First-principles data

[rev-vdW-DF2] the reaction TiCpCl3* + H* → TiCl3* + CpH* on Si/Ti-terminated Ti5Si3(0001) (remark: the program warned about an electronic state; a much lower path may exist; DFT didn't follow the whole path): transition-state Ti–C bond length for the bond being broken = 2.26 angstrom, C-H bond length in the transition state (forming bond) = 3.73 angstrom, ν‡ (magnitude of the imaginary frequency, fixed slab) = 107 cm-1, net QTAIM charge on the adsorbate in the transition state = -1.47 e, zero-point energy correction to the forward activation energy = -0.08 eV